Computed values

reaction Ru(acac)2(CO)2* + O* → Ru(CH3C(O)CHC(CH2)O)(acac)(CO)2* + OH* on Ru(10-15), acac: acetylacetonate by rev-vdW-DF2 (remark: a lower path, on which other bonds change too, may exist) → breaking C-H bond distance at the TS 1.41 Å, forming H-O bond distance at the TS 1.34 Å, ν‡ (magnitude of the imaginary frequency, fixed slab) 1558 cm^-1, net charge on the adsorbate at the saddle point (Bader partitioning) -2.19 e, change in forward activation energy on including zero-point energy -0.17 eV